Simulation summary

[r2SCAN+rVV10] wurtzite-phase Al0.67Sc0.33N(0001) layer between two molybdenum (110) contacts held at the same potential, 8 cation planes thick, ordered alloy with zigzag chains of the rarer cation, bcc Mo strained to fit the film, abrupt single-domain model, with 1 N added for each outermost cation at its top interface, polarized toward the top interface (remark: not checked against measurements): out-of-plane electric field in the film (negative if it opposes the polarization) = 5.3 MV/cm
[RPBE on r2SCAN+rVV10 geometries] metal-ferroelectric-metal stack of (001)-oriented P4mm BaTiO3 and Ir(001) electrodes at zero bias, 16 cation planes thick, ending in TiO2 below and BaO above, fcc Ir strained to fit the film, abrupt single-domain model, polarized away from the top interface (remark: not checked against measurements; carriers spilled into the film in r2SCAN+rVV10, so barriers and fields reflect a pinned band edge, not the interface): out-of-plane electric field in the film (negative if it opposes the polarization) = -0.5 MV/cm
[RPBE on r2SCAN+rVV10 geometries] polar Pca2_1 Hf0.5Zr0.5O2(001) slab between the (110) faces of two tungsten electrodes shorted together, 8 cation planes thick, ordered alloy, bcc W strained to fit the film, abrupt single-domain model, polarization counted from cubic fluorite, with 1/2 O added and 1/2 H added for each outermost cation at its top interface, polarized away from the top interface (remark: not checked against measurements): out-of-plane electric field in the film (negative if it opposes the polarization) = 1.2 MV/cm
[TASK on r2SCAN+rVV10 geometries] metal-ferroelectric-metal stack of (001)-oriented P4mm PbTiO3 and Al(001) electrodes at zero bias, 17 cation planes thick, ending in TiO2, fcc Al strained to fit the film, abrupt single-domain model (remark: not checked against measurements; sensitive to the k-mesh; carriers spilled into the film in r2SCAN+rVV10, so barriers and fields reflect a pinned band edge, not the interface): out-of-plane electric field in the film (negative if it opposes the polarization) = -0.4 MV/cm
[PBEsol on r2SCAN+rVV10 geometries] a shorted capacitor of polar (Pca21) HfO2 (111) between Al(111) electrodes, 6 cation planes thick, fcc Al strained to fit the film, abrupt single-domain model, polarization counted from cubic fluorite (remark: not checked against measurements): out-of-plane electric field in the film (negative if it opposes the polarization) = 1.1 MV/cm
[r2SCAN+rVV10] a shorted capacitor of tetragonal (P4mm) BaTiO3 (001) between VN(001) electrodes, 17 cation planes thick, ending in TiO2, rock-salt VN strained to fit the film, abrupt single-domain model (remark: not checked against measurements; carriers spilled into the film in r2SCAN+rVV10, so barriers and fields reflect a pinned band edge, not the interface): out-of-plane electric field in the film (negative if it opposes the polarization) = -0.3 MV/cm
[PBEsol on r2SCAN+rVV10 geometries] a shorted capacitor of tetragonal (P4mm) BaTiO3 (001) between Ru-ended RuAl(001) electrodes, 17 cation planes thick, ending in TiO2, CsCl-type RuAl strained to fit the film, abrupt single-domain model (remark: not checked against measurements; the electrode is strained by up to 5.9%; carriers spilled into the film in r2SCAN+rVV10, so barriers and fields reflect a pinned band edge, not the interface): out-of-plane electric field in the film (negative if it opposes the polarization) = -1.9 MV/cm
[PBEsol on r2SCAN+rVV10 geometries] wurtzite AlN(0001) thin film sandwiched between IrAl(110) electrodes under short-circuit conditions, ferroelectric: 8 cation layers, single domain, electrodes: CsCl-type IrAl strained to the ferroelectric, interfaces: abrupt (remark: not checked against measurements; the electrode is strained by up to 5.8%; sensitive to the k-mesh): out-of-plane electric field in the film (negative if it opposes the polarization) = 0.1 MV/cm
[r2SCAN+rVV10] slab of Pca2_1 Hf0.5Zr0.5O2(111) in contact on both sides with the (111) surface of short-circuited gold electrodes, tFE = 6 cation layers, ordered alloy, Au (FCC) strained to match the FE, single domain, abrupt metal/FE interfaces, P = 0 for cubic fluorite (remark: not checked against measurements; the electrode is strained by up to 7.2%; an electrode reconstructed): out-of-plane electric field in the film (negative if it opposes the polarization) = -2.5 MV/cm
[RPBE on r2SCAN+rVV10 geometries] polar Pca2_1 Hf0.5Zr0.5O2(111) slab between the (0001) faces of two ruthenium electrodes shorted together, cation-ordered monodomain film of 10 cation layers, hcp Ru electrodes strained to the film lattice, sharp interfaces, P relative to cubic fluorite (remark: not checked against measurements): out-of-plane electric field in the film (negative if it opposes the polarization) = 0.8 MV/cm
[RPBE on r2SCAN+rVV10 geometries] wurtzite Al0.67Sc0.33N(0001) capacitor with Zr-terminated ZrB2(0001) electrodes under short-circuit boundary conditions, 8 cation layers thick, ordered alloy with zigzag minority-cation chains, AlB2-type ZrB2 strained to match the film, abrupt interfaces, single domain (remark: not checked against measurements; carriers spilled into the film in r2SCAN+rVV10, so barriers and fields reflect a pinned band edge, not the interface): out-of-plane electric field in the film (negative if it opposes the polarization) = 8.0 MV/cm
[RPBE on r2SCAN+rVV10 geometries] wurtzite-phase AlN(0001) layer between two gold (111) contacts held at the same potential, tFE = 8 cation layers, Au (FCC) strained to match the FE, single domain, abrupt metal/FE interfaces (remark: not checked against measurements; the electrode is strained by up to 6.6%): out-of-plane electric field in the film (negative if it opposes the polarization) = -6.1 MV/cm
[r2SCAN+rVV10] (001)-oriented SrRuO3/P4mm-BaTiO3/SrRuO3 heterostructure with RuO2-terminated electrodes under short-circuit boundary conditions, 17 cation planes thick, ending in BaO, cubic perovskite SrRuO3 strained to fit the film, abrupt single-domain model, with Ca in place of all the outermost cations at its top interface, polarized toward the top interface (remark: not checked against measurements; sensitive to spin): out-of-plane electric field in the film (negative if it opposes the polarization) = -2.3 MV/cm
[LDA on r2SCAN+rVV10 geometries] a shorted capacitor of wurtzite Al0.67Sc0.33N (0001) between Au(111) electrodes, 8 cation planes thick, ordered alloy with zigzag chains of the rarer cation, fcc Au strained to fit the film, abrupt single-domain model (remark: not checked against measurements; an electrode reconstructed): out-of-plane electric field in the film (negative if it opposes the polarization) = -3.7 MV/cm
[r2SCAN+rVV10] a shorted capacitor of wurtzite AlN (0001) between Co-ended CoSi2(001) electrodes, 8 cation planes thick, fluorite-type CoSi2 strained to fit the film, abrupt single-domain model (remark: not checked against measurements; an electrode reconstructed): out-of-plane electric field in the film (negative if it opposes the polarization) = -8.2 MV/cm
[RPBE on r2SCAN+rVV10 geometries] hexagonal wurtzite Al0.67Sc0.33N(0001) slab between the Ti-terminated (111) surfaces of two TiN electrodes shorted together, 8 cation planes thick, ordered alloy with zigzag chains of the rarer cation, rock-salt TiN strained to fit the film, abrupt single-domain model, with 1 N added for each outermost cation at its top interface, polarized away from the top interface (remark: not checked against measurements; the electrode is strained by up to 5.6%; an electrode reconstructed): out-of-plane electric field in the film (negative if it opposes the polarization) = -2.6 MV/cm
[RPBE on r2SCAN+rVV10 geometries] a shorted capacitor of wurtzite AlN (0001) between W-ended WN(0001) electrodes, 8 cation planes thick, NiAs-type WN strained to fit the film, abrupt single-domain model (remark: not checked against measurements): out-of-plane electric field in the film (negative if it opposes the polarization) = 4.2 MV/cm
[PBEsol on r2SCAN+rVV10 geometries] polar Pca2_1 Hf0.5Zr0.5O2(111) slab between the (0001) faces of two cobalt electrodes shorted together, cation-ordered monodomain film of 6 cation layers, hcp Co electrodes strained to the film lattice, sharp interfaces, P relative to cubic fluorite (remark: not checked against measurements): out-of-plane electric field in the film (negative if it opposes the polarization) = -0.1 MV/cm
[LDA on r2SCAN+rVV10 geometries] hexagonal wurtzite Al0.75Sc0.25N(0001) slab between the N-terminated (111) surfaces of two ZrN electrodes shorted together, thickness: 8 cation planes, alloy ordering: zigzag chains of the minority cation, electrodes: B1 ZrN strained to the film, domain state: single (remark: not checked against measurements; an electrode reconstructed; an interface reacted): out-of-plane electric field in the film (negative if it opposes the polarization) = -2.8 MV/cm
[PBEsol on r2SCAN+rVV10 geometries] polar Pca2_1 ZrO2(001) slab between the (110) faces of two vanadium electrodes shorted together, 8 cation layers thick, bcc V strained to match the film, single domain with abrupt interfaces, polarization relative to cubic fluorite (remark: not checked against measurements; a band edge is near the Fermi level in r2SCAN+rVV10, so carriers may spill into the film): out-of-plane electric field in the film (negative if it opposes the polarization) = -2.8 MV/cm
[TASK on r2SCAN+rVV10 geometries] short-circuited metal-insulator-metal stack of hexagonal wurtzite Al0.67Sc0.33N(0001) with SrO-terminated SrMoO3(001) on both sides, 8 cation planes thick, ordered alloy with zigzag chains of the rarer cation, cubic perovskite SrMoO3 strained to fit the film, abrupt single-domain model (remark: not checked against measurements; an electrode reconstructed; sensitive to spin; carriers spilled into the film in r2SCAN+rVV10, so barriers and fields reflect a pinned band edge, not the interface): out-of-plane electric field in the film (negative if it opposes the polarization) = -18.8 MV/cm
[r2SCAN+rVV10] slab of Pca2_1 Hf0.5Zr0.5O2(111) in contact on both sides with the (111) surface of short-circuited chromium electrodes, single-domain ordered-alloy slab with 6 cation planes, bcc chromium strained to fit it, atomically abrupt interfaces, polarization measured from the cubic fluorite structure (remark: not checked against measurements; the electrode is strained by up to 6.0%; sensitive to spin): out-of-plane electric field in the film (negative if it opposes the polarization) = 2.8 MV/cm
[LDA on r2SCAN+rVV10 geometries] (001)-oriented SrRuO3/P4mm-PbTiO3/SrRuO3 heterostructure with SrO-terminated electrodes under short-circuit boundary conditions, 13 cation planes thick, ending in TiO2, cubic perovskite SrRuO3 strained to fit the film, abrupt single-domain model, polarity named as it started (remark: not checked against measurements; the film lost most of its polarization as it relaxed; sensitive to spin; a band edge may be pinned at the Fermi level): out-of-plane electric field in the film (negative if it opposes the polarization) = -2.0 MV/cm
[LDA on r2SCAN+rVV10 geometries] a shorted capacitor of polar (Pca21) ZrO2 (001) between LaO-ended LaNiO3(001) electrodes, 8 cation planes thick, cubic perovskite LaNiO3 strained to fit the film, abrupt single-domain model, polarization counted from cubic fluorite (remark: not checked against measurements; the electrode is strained by up to 5.7%; an electrode reconstructed): out-of-plane electric field in the film (negative if it opposes the polarization) = -1.7 MV/cm